VNi3Te8 (C2/m) by rVV10 → E_form -0.17 eV per atom
Zn5MgO6 (C2, No. 5) by SevenNet-0+D3(BJ) (machine-learned potential) → E_form -1.68 eV per atom
Sr6N2BiSb (Fm-3m) by GGA-PBE → E_form -0.90 eV per atom
SnBeAs2 (R3m, No. 160) by SCAN (remark: doubtful: it includes the strain energy of another functional's geometry) → E_form -0.14 eV per atom